DFT results

| Formula | Theory | Remark | Shortest interatomic distance to Pt at the top of the lowest hopping barrier [Å] | Vertical distance above the clean surface's outermost atom at the saddle of the minimum-barrier hop [Å] | net Bader charge at the saddle point of the lowest-energy hopping path [e] | Adatom local spin magnetic moment, magnitude, by Hirshfeld analysis at the saddle of the minimum-barrier hop [μB] |
|---|---|---|---|---|---|---|
| a single Ir adatom on Pt(100) | r²SCAN+rVV10 | functionals disagree on its spin | 2.38 | 1.83 | 0.13 | 1.76 |